Simulation summary

Formula, Case, Functional, Remark, Minimum energy thermochemically required for the reaction at 0 K [eV]
gas-phase electron-impact dissociative ionization e + SnFCl3 → SnFCl2⁺ + Cl + 2e, -, B2GP-PLYP-D3(BJ)//ωB97X-D3(BJ), not checked against measurements, 12.56
gas-phase dissociative electron attachment e⁻ + BH3(PMe3) → BH2(PMe3) + H⁻, -, PBE0-D3(BJ)//ωB97X-D3(BJ), not checked against measurements, 3.21
the gas-phase dissociative electron attachment e⁻ + TeH(NCO) → Te(NCO)⁻ + H, -, ωB97M-V//ωB97X-D3(BJ), not checked against measurements, 0.09
the gas-phase dissociative electron attachment e⁻ + AlH2(OSiH3) → AlH(OSiH3)⁻ + H, -, ωB97M-V//ωB97X-D3(BJ), not checked against measurements, 2.24
gas-phase dissociative electron attachment e⁻ + B(allyl)Cl2 → B(allyl)Cl⁻ + Cl, -, B2GP-PLYP-D3(BJ)//ωB97X-D3(BJ), not checked against measurements, 3.05
gas-phase dissociative ionization e⁻ + AlCl2(hfac) → AlCl(hfac) + Cl⁺ + 2 e⁻, hfac: hexafluoroacetylacetonato, ωB97M-V//ωB97X-D3(BJ), not checked against measurements, 17.50
gas-phase dissociative electron attachment e⁻ + GeMe2Br2 → GeMeBr2 + CH3⁻, -, r2SCAN-D4//ωB97X-D3(BJ), not checked against measurements, 3.13
the gas-phase dissociative electron attachment e⁻ + InMe(CF3) → InMe + CF3⁻, -, r2SCAN-D4//ωB97X-D3(BJ), not checked against measurements, -0.32